Computed values

* Al(111) (clean surface), ordered monolayer of the sulfonic acid C10H5F17O3S (R-SO3H → RSO3* + ½ H2, R = 1H,1H,2H,2H-perfluorodecyl), 1-molecule cell, 2.9 molecules/nm²: rev-vdW-DF2 (remark: this kind of calculation missed its lab check) monolayer thickness (top atom of the uncoated surface to top atom of the molecules, excluding H) 13.6 Å
* amorphous In-Ga-Zn-O (In:Ga:Zn = 2:1:2), In atom (with a share of the trapped electrons; neighbours O at 2.10, 2.13, 2.21 and 2.36 Å; nearest metal In at 2.86 Å; 2.94 Å from the defect) at interstitial H (charge -1; as a hydroxyl; nearest metals In at 2.6 Å, Zn at 2.6 Å, Zn at 2.6 Å, In at 2.7 Å and In at 2.8 Å): HSE06 ΔSCF on r2SCAN geometries (remark: not checked against measurements; a learned potential made the glass; it may ionize in a larger cell; metals trap two of the electrons, and in HSE06 such forms are almost never as stable as charge +1; without the cell's charged background, about 0.2 eV higher per unit of positive charge) In 3d BE shift vs. mean In BE of the defect-free film -0.52 eV
* amorphous In-Zn oxide (In:Zn = 1:3), O atom (bonded to 2 In and 2 Zn; 2.71 Å from the defect) at an O vacancy holding two H (charge +2; as one H on metal and a hydroxyl; the missing O was bonded to 3 In and 1 Zn; nearest metals Zn at 1.7 Å, In at 2.0 Å, In at 2.6 Å, In at 3.0 Å and In at 3.6 Å): LAK on r2SCAN geometries (remark: such values missed their lab check; a learned potential made the glass) oxygen-17 quadrupolar coupling C_Q -2.84 MHz
* amorphous In-Ga-Zn oxide (In:Ga:Zn = 3:2:1), Ga atom (bonded to 4 O at 1.82 to 1.87 Å), defect-free, quenched sample 5: HSE06 on r2SCAN geometries (remark: such values missed their lab check; a learned potential made the glass) ⁷¹Ga QCC (C_Q) 12.8 MHz
* initially bare Si₀.₅Ge₀.₅(100)-p(2×2) with buckled dimers after adsorption of 9.8 Br per nm², removal of one surface atom as GeBr(g), 1.23 nm² slab cell: RPBE//r2SCAN+rVV10 (remark: not checked against measurements; a rebuilt layer, which a real surface needn't reach; an upper bound; one random arrangement of the alloy) E_rem, lowest value among the sites found, any ligands sourced from the surface 3.00 eV
* gas-phase conversion of Ir(acac) into IrH(acac)(CH₃) by oxidative addition of CH₄, acac: acetylacetonate: transition-state theory with Eckart tunneling on CCSD(T)//ωB97X-D3(BJ) (remark: the same calculation in ωB97M-V missed its lab check on rates; in ωB97M-V at 300 °C it's limited by collisions, so only an upper bound; overstated, as the saddle lies below the reactants; may be far slower at low pressure; its basis overbinds saddles with such heavy atoms, so the barrier is probably too low) log₁₀[k_∞(100 °C)/(cm³ molec⁻¹ s⁻¹)] -9.2, log₁₀[k_∞(200 °C)/(cm³ molec⁻¹ s⁻¹)] -9.2, log₁₀[k_∞(300 °C)/(cm³ molec⁻¹ s⁻¹)] -9.2, log₁₀[k_∞(400 °C)/(cm³ molec⁻¹ s⁻¹)] -9.1
* HfZrO4 (Pc), Al on Hf's site next to interstitial H, polar orthorhombic phase, Hf and Zr in alternate (001) planes, charge +1, spin 1/2, about C1 symmetry: r2SCAN on HSE06 geometries (remark: a lower, rearranged state exists) net unpaired spin on all aluminum atoms combined -0.01 electrons, net unpaired spin on all hydrogen atoms combined 0.01 electrons, net unpaired spin on all hafnium atoms combined -0.02 electrons, net unpaired spin on all oxygen atoms combined 1.03 electrons, net unpaired spin on all zirconium atoms combined -0.01 electrons
* phosphorus interstitial in the subsurface region of Ti(0001), 1.9 P/nm², most stable site at a depth of 2.15–4.3 Å: rev-vdW-DF2 (remark: magnetic, but relaxed without spin; a whole plane shifted sideways, so it may depend on the slab's size) largest host-lattice atomic displacement u_max 1.07 Å, host strain energy E_strain 1.90 eV